Calculated properties

| Formula | Symmetry | Case | Functional | Result |
|---|---|---|---|---|
| TaNb2N3 | Amm2 | +1.5% uniaxial strain along [010] | DFT-PBEsol | distance from N to its farthest first-shell neighbor 2.232 angstrom; average transverse strain -0.346 % |
| HfZrTiN₃ (hafnium zirconium titanium nitride) | Imm2 | +1.5% uniaxial strain along [100] | DFT-PBEsol | distance from N to its farthest first-shell neighbor 2.287 angstrom; average transverse strain -0.385 % |
| Ga₄Al₄N₇As | Pm | +1.6% uniaxial strain along [100] | DFT-PBE | distance from N to its farthest first-shell neighbor 2.049 angstrom; average transverse strain -0.368 % |
| Hf3Zr3C2N2 | Pm | +1.6% biaxial strain in the (010) plane | DFT (LDA) | distance from N to its farthest first-shell neighbor 2.345 angstrom; strain along the (010) plane normal -0.732 % |
| Ti₂CN | Pmmn | +0.8% uniaxial strain along [100] | DFT-PBEsol | distance from N to its farthest first-shell neighbor 2.147 angstrom; average transverse strain -0.165 % |
| tantalum(V) nitride | Cmcm | +1.6% biaxial strain in the (001) plane | DFT-PBE | distance from N to its farthest first-shell neighbor 2.300 angstrom; strain along the (001) plane normal -1.139 % |
| YSc₅N₆ (yttrium scandium nitride) | Pmmm | -2% biaxial strain in the (001) plane | DFT-r2SCAN | distance from N to its farthest first-shell neighbor 2.361 angstrom; strain along the (001) plane normal 0.982 % |
| LuSc₂N₃ (lutetium scandium nitride) | Immm | - | DFT-PBE | distance from N to its farthest first-shell neighbor 2.340 angstrom |